Computed values

Crystal & Case & Functional & Remark & Binding energy (positive if bound) relative to 2 separate atoms of interstitial F 0.3 Å into the monolayer MoS2 (Fermi level at the VBM of monolayer MoS2) [eV] \\
\hline
complex of one sulfur vacancy and 2 fluorine atoms near the interface of amorphous HfO$_2$ on single-layer MoS$_2$ & 1.5 Å into the monolayer MoS2 from interface 1 & HSE06+D3(BJ) & one site in one model; the defect moves or rebonds away from this site; includes a wider rearrangement of the stack; not checked against measurements & 3.30 \\